DFT results

Cu (Fm-3m), Si_Cu + O_i defect complex, 108-site supercell by r²SCAN (remark: not checked against measurements; only an order of magnitude, with no vibrational entropy) -> log₁₀ K$_{eq}$ for the pairing reaction X + Y ⇌ XY at 100 °C (dilute limit, concentrations normalized per host atom) 9.5, log₁₀ K$_{eq}$ for the pairing reaction X + Y ⇌ XY at 400 °C (dilute limit, concentrations normalized per host atom) 5.6